Computed values

Ir2SnGeTe8 in P-1 was studied in LDA (remark: doubtful: it includes the strain energy of another functional's geometry), where its formation energy equals -0.2 eV/atom.
the In-Au-Ag compound In2AuAg in Fm-3m was studied in LDA, where its computed VBM–CBM gap equals 0.0 eV.
Within r2SCAN, the zirconium ruthenium silicide ZrRu2Si2 in I4/mmm (lattice parameters set to ZrNi2Si2 values) is found to have a basal-plane resistivity due to electron-phonon scattering at 300 K of 16.45 μΩ·cm, a phonon-limited electrical resistivity ρ_c at 300 K of 11.16 μΩ·cm, a λ_ep of 0.484 and an electron mean free path (EMFP) at 300 K of 6.050 nm.
the Mn-Co-In-Ga compound MnCo4InGa2 in Pmmm was studied in AM05 (remark: doubtful: it includes the strain energy of another functional's geometry), where its formation energy equals -0.1 eV/atom.
Cu2ZnSiS2Te2 in C2 (under biaxial strain of -0.75% in the (001) plane) was studied in PBEsol, where its lowest zone-center optical phonon frequency (negative if imaginary) equals 62.95 cm⁻¹.
the Sc-Zn-Al compound Sc3Zn2Al in P-3m1 was studied in HSE06, where its lowest zone-center optical phonon frequency (negative if imaginary) equals 96.87 cm⁻¹.
Within PBEsol, the Ti-Zn-Pt compound Ti8Zn3Pt in C2/m is found to have a v_L (polycrystal) of 5.488 km/s, a polycrystalline transverse sound velocity of 2.774 km/s and a θ_D^el of 370.2 K.
the Mg-Ta-Co compound MgTaCo2 in P4/mmm (under biaxial strain of -0.8% in the (001) plane) was studied in r2SCAN, where its V/N equals 14 Å^3/atom.